First-principles data

[DFT-PBEsol] hexagonal InNi3Ge2 in P6/mmm, compare: mixture: electronic band gap from the PBE functional revised for solids (PBEsol) = 0.00 eV